Computed values

At the mBJ level, MgCd3Te4 (Amm2) shows a theoretical offset of the smallest direct gap above Eg from the modified Becke–Johnson (mBJ) potential of 0.00 eV. At the mBJ level, the rubidium potassium gadolinium iodide Rb₂KGdI₆ (C2) shows a theoretical offset of the smallest direct gap above Eg from the modified Becke–Johnson (mBJ) potential of 0.05 eV. According to mBJ, the magnesium cadmium selenide Mg₂Cd₃Se₅ (I4̄m2) has a theoretical offset of the smallest direct gap above Eg from the modified Becke–Johnson (mBJ) potential of 0.00 eV. At the mBJ level, the calcium tin oxide Ca₃Sn₂O₇ (Cmc2₁) shows a theoretical offset of the smallest direct gap above Eg from the modified Becke–Johnson (mBJ) potential of 0.03 eV. According to mBJ, alpha-BiNbO₄ has a theoretical offset of the smallest direct gap above Eg from the modified Becke–Johnson (mBJ) potential of 0.08 eV.